| Formula | Case | Method | Remark | Electronic adsorption energy ΔE_ads, exothermic negative [eV] |
|---|---|---|---|---|
| NMe3 adsorbed on amorphous SiO2 with 2.1 OSiMe3 and 2.1 OH per nm² | coverage 0.69 per nm², intact | rev-vdW-DF2//r²SCAN+rVV10 | not checked against measurements; one small patch, and a learned potential made the glass; the surface is metastable, as it has a lower form | -0.36 |
| MgCp2 adsorbed on Si(100)-(2×1), with one NH2 and one H on each dimer, and every NH2 on the same side of the row | coverage 0.85 per nm², intact | RPBE-D3//r²SCAN+rVV10 | not checked against measurements; partly dissociated, with a bond stretched by over 18% | -1.07 |